Computed values

K7Ba5Cu7O12 (Cm) by r²SCAN+U → K0 50 GPa
Hf3NbRe3Os (P4mm, No. 99) by r²SCAN+rVV10 → K0 241 GPa
Cs3KHf2O6 (P-1, No. 2) by r²SCAN → K0 47 GPa
Mn3CoB4 (Cmc2_1, No. 36) by r²SCAN → K0 236 GPa